Co4 Fe1 (110) (I4/m, No. 87), 8.8 Å thick film
functional: DFT-PBEsol
mean distance to the closest neighbouring atom: 2.378 angstrom
film thickness (nucleus to nucleus): 7.523 angstrom
minimum interatomic distance: 2.325 angstrom

C3 Nb2 Ta1 Ti1 (11-20) (R3m, No. 160), 4.7 Å thick film
functional: DFT-r2SCAN
mean distance to the closest neighbouring atom: 2.047 angstrom
film thickness (nucleus to nucleus): 3.079 angstrom
minimum interatomic distance: 1.989 angstrom

Pb1 Se2 Zn1 (P63mc, No. 186), 2D sheet, 3 monolayers
functional: rev-vdW-DF2
mean distance to the closest neighbouring atom: 2.583 angstrom
thickness excluding van der Waals radii: 20.54 angstrom
average layer-to-layer distance: 7.825 angstrom

titanium (11-20) (R-3m, No. 166), 7.2 Å thick film
functional: DFT-r2SCAN
mean distance to the closest neighbouring atom: 2.749 angstrom
film thickness (nucleus to nucleus): 5.627 angstrom
minimum interatomic distance: 2.692 angstrom

Nb (Fd-3m), (111) surface, 15.4 Å film
functional: DFT-r2SCAN
mean distance to the closest neighbouring atom: 2.802 angstrom
film thickness (nucleus to nucleus): 13.11 angstrom
minimum interatomic distance: 2.650 angstrom

calcium metavanadate (110) (C2/c, No. 15), 14.0 Å thick film
functional: DFT-HSE06
mean distance to the closest neighbouring atom: 1.733 angstrom
film thickness (nucleus to nucleus): 13.46 angstrom
minimum interatomic distance: 1.618 angstrom

Cu1 Fe1 Pt1 (100) (Imm2, No. 44), 5.4 Å thick film
functional: DFT-PBEsol
mean distance to the closest neighbouring atom: 2.498 angstrom
film thickness (nucleus to nucleus): 3.904 angstrom
minimum interatomic distance: 2.454 angstrom

Bi1 Hf1 O6 Sr2 (010) (P21/c, No. 14), 8.9 Å thick film
functional: DFT-r2SCAN
mean distance to the closest neighbouring atom: 2.120 angstrom
film thickness (nucleus to nucleus): 7.869 angstrom
minimum interatomic distance: 1.908 angstrom

ruthenium dinitride (001) (Pnnm, No. 58), 5.3 Å thick film
functional: DFT-r2SCAN
mean distance to the closest neighbouring atom: 1.538 angstrom
film thickness (nucleus to nucleus): 3.900 angstrom
minimum interatomic distance: 1.255 angstrom

Ba1 La3 (110) (P4/mmm, No. 123), 10.5 Å thick film
functional: DFT-r2SCAN
mean distance to the closest neighbouring atom: 3.615 angstrom
film thickness (nucleus to nucleus): 9.195 angstrom
minimum interatomic distance: 3.458 angstrom

Ti4AlSiC2 (P-6m2), (11-20) surface, 7.6 Å film
functional: DFT-r2SCAN
mean distance to the closest neighbouring atom: 2.195 angstrom
film thickness (nucleus to nucleus): 6.006 angstrom
minimum interatomic distance: 1.982 angstrom

Fe2NiTe2 (Ibam), sheet, 2 layers
functional: r2SCAN+D3(BJ)
mean distance to the closest neighbouring atom: 2.480 angstrom
thickness excluding van der Waals radii: 10.86 angstrom
average layer-to-layer distance: 7.050 angstrom